| compound | case | method | remark | result |
|---|---|---|---|---|
| unsupported (101) nanosheet comprising 12 cationic layers of m-ZrO2 (P21/c) | clean slab | LDA on r²SCAN+rVV10 geometries | not checked against measurements | γ_surf (mean of both faces) 1.85 J/m2; ΔE vs. bulk monoclinic (P21/c) 400.6 meV per cation; absolute value of the vacuum-level discontinuity across the film 0.01 eV |
| a free-standing (001) film of 6 cation layers cut from monoclinic (P21/c) Hf0.5Zr0.5O2 | Hf and Zr in alternate planes, with 1 × (O added as a peroxide) on each face per 27 Å² cell | one-shot HSE06 on r²SCAN+rVV10 orbitals and geometries | not checked against measurements | γ_surf (mean of both faces, relative to the crystal and free O2 at 0 K) 1.70 J/m2; formation energy relative to monoclinic P21/c bulk and gas-phase O2 at 0 K 469.4 meV per cation; energy of the parent bulk crystal relative to the bulk monoclinic (P21/c) phase 0.1 meV per cation; E_ads per O bound as peroxide (vs. bare film + O2, negative if favorable) 0.253 eV; change in ionization potential relative to the bare film (from the bulk VBM, averaged over both surfaces) 0.03 eV |
| unsupported (010) nanosheet comprising 6 cationic layers of m-HfO2 (P21/c) | after adsorption of 1 NH3 per 26 Å² on each of the two surfaces | LDA on r²SCAN+rVV10 geometries | not checked against measurements | γ_surf (mean of both faces, relative to the crystal and free NH3 at 0 K) 0.91 J/m2; formation energy relative to monoclinic P21/c bulk and gas-phase NH3 at 0 K 248.8 meV per cation; binding energy per adsorbed NH3 relative to the pristine film (negative for favorable binding) -1.357 eV |